First-principles data

Q: What does r2SCAN give for Fe2Rh3Al5 (space group P4/mmm)?
A: The maximum local magnetic moment is 2.08 μB, the spontaneous magnetization is 0.00 T, the absolute spin polarisation at the Fermi level is 0.00 % and the energy change from FM to the most stable non-FM ordering is -30 meV per magnetic atom.

Task: estimate the r2SCAN+U+rVV10 result for CrMoF7 (space group P21).
Answer: maximum local magnetic moment 2.38 μB, spontaneous magnetization 0.00 T and energy change from FM to the most stable non-FM ordering -6 meV per magnetic atom

Q: What does PBEsol give for CoPdSe2 (space group P42/mmc)?
A: The maximum local magnetic moment is 1.31 μB, the spontaneous magnetization is 0.00 T, the absolute spin polarisation at the Fermi level is 0.00 % and the energy change from FM to the most stable non-FM ordering is -51 meV per magnetic atom.

Task: estimate the r2SCAN+U result for Li6Ni3Fe5CrO15 (space group C2/c).
Answer: maximum local magnetic moment 3.96 μB, spontaneous magnetization 0.00 T and energy change from FM to the most stable non-FM ordering -105 meV per magnetic atom

Task: estimate the r2SCAN result for UTi (space group P6/mmm).
Answer: maximum local magnetic moment 0.38 μB, spontaneous magnetization 0.04 T and absolute spin polarisation at the Fermi level 13 %

Task: estimate the HSE06 result for Ni2InAlO5 (space group P21) (remark: the magnetic order is undecided).
Answer: maximum local magnetic moment 1.73 μB, spontaneous magnetization 0.06 T and energy change from FM to the most stable non-FM ordering -48 meV per magnetic atom

Task: estimate the r2SCAN result for CaMnHf2Se6 (space group C2).
Answer: maximum local magnetic moment 4.41 μB, spontaneous magnetization 0.00 T and energy change from FM to the most stable non-FM ordering -2 meV per magnetic atom

Task: estimate the r2SCAN+rVV10 result for Cu4AuPO4 (space group P-1) (remark: the magnetic order is undecided).
Answer: maximum local magnetic moment 0.45 μB, spontaneous magnetization 0.00 T, absolute spin polarisation at the Fermi level 0.00 % and energy change from FM to the most stable non-FM ordering -3 meV per magnetic atom

Q: What does r2SCAN+U give for Lu2NiO4 (space group Cccm)?
A: The maximum local magnetic moment is 1.70 μB, the spontaneous magnetization is 0.00 T and the energy change from FM to the most stable non-FM ordering is -54 meV per magnetic atom.

Task: estimate the r2SCAN+rVV10 result for Cr2SnTe5 (space group P3) (remark: the magnetic order is undecided).
Answer: maximum local magnetic moment 3.05 μB, spontaneous magnetization 0.09 T, absolute spin polarisation at the Fermi level 16 % and energy change from FM to the most stable non-FM ordering -2 meV per magnetic atom

Task: estimate the r2SCAN result for Co6Pd3C (space group P63/mmc).
Answer: maximum local magnetic moment 2.13 μB, spontaneous magnetization 1.16 T, absolute spin polarisation at the Fermi level 43 % and energy change from FM to the most stable non-FM ordering 5 meV per magnetic atom

Task: estimate the r2SCAN+rVV10 result for Li3MnBiTe (space group R-3m).
Answer: maximum local magnetic moment 4.36 μB, spontaneous magnetization 0.00 T and energy change from FM to the most stable non-FM ordering -70 meV per magnetic atom